Q: What does DFT (r2SCAN) give for Ba2Sr2P2O (space group I4/mmm)?
A: The E_form is -1.80 eV per atom.

Task: estimate the DFT (r2SCAN) result for a neutral lithium interstitial in InGa5P6 (space group Pm) (calculated in a cell of 24 atoms).
Answer: maximum host-atom displacement 0.091 Å

Q: What does DFT (PBEsol) give for a neutral C interstitial in MgPd2Cu (space group P4/mmm) (32-atom cell, from the pure elements)?
A: The E_f is 1.46 eV.

Q: What does DFT (PBEsol) give for the neutral cobalt vacancy (9-fold site) in Sc3Co2In4 (space group P-6) (calculated in a cell of 27 atoms)?
A: The DOS near EF (about ±0.4 eV) is 0.692 states/eV per atom, the DOS spin polarization near EF is -11.55 %, the total spin moment ms of the cell is 1.452 μ_B and the largest on-site spin moment is 0.612 μ_B.

Q: What does PET-OMat-S (machine-learned potential) give for a Nb2B3(001) slab (space group Cmcm) (4.7 Å thick)?
A: The surface energy γ is 3.16 J m⁻².

Q: What does rMGGAC give for AgAuIn2Sn2 (space group P-4m2)?
A: The computed electronic band gap is 0.00 eV.

Q: What does HISS give for silicon-site bismuth (5-fold site) in Ca2Pt7GaSi3 (space group I-4m2) (1 out of 6)?
A: The DOS near EF (about ±0.4 eV) is 0.233 states/eV per atom.

Task: estimate the PBEsol+SOC result for Cs2RhF4Cl2 (space group I4/mmm).
Answer: net magnetic moment μ 0.08 μB/atom